r2SCAN+rVV10 run on α-cristobalite SiO2(101) slab with a surface concentration of 4.9 F atoms per nm², top Si atom (originally bonded to 3 O and 1 F) carrying 1 HCOO (the surface has 1 F fewer), 1.63 nm² cell finished: Bader charge of the Si atom = 3.35 e, total Bader charge of the ligands = -0.83 e, outward displacement of the Si atom = 0.00 Å, length of the Si atom's shortest bond to the surface = 1.61 Å, number of the Si atom's remaining bonds to the surface = 3